First-principles data

r2SCAN predicts that KRbTlI3 in C2/c (remark: doubtful) has an orientationally averaged effective hole mass (harmonic average) of 1.018 m₀.